DFT results

We ran PBE+D3 on Rb2AgVS4 (space group #70) and found that its theoretical band gap is 1.34 eV.